Simulation summary

formula & case & method & remark & result \\
\hline
melt-quenched amorphous InGaZnO$_4$ (quench rate 3 K/ps) & hydroxyl's O at interstitial H (charge -1; with two electrons trapped on metals) & HSE06 ΔSCF on r2SCAN geometries & a learned potential made the glass; some sites may ionize in a larger cell; some sites aren't minima in HSE06; most sites include a lasting rearrangement of the glass; most sites are probably less stable than at charge +1 & site-to-site variation (1σ) in the O 1s core-level shift across 28 sites 0.58 eV \\
amorphous mixed oxide of indium, gallium and zinc in the atomic proportions 2:1:3 & hydroxyl's O at interstitial H (charge -1; with two electrons trapped on metals) & LAK ΔSCF on r2SCAN geometries & a learned potential made the glass; most sites may ionize in a larger cell; most sites include a lasting rearrangement of the glass; most sites are probably less stable than at charge +1 & site-to-site variation (1σ) in the O 1s core-level shift across 8 sites 0.48 eV \\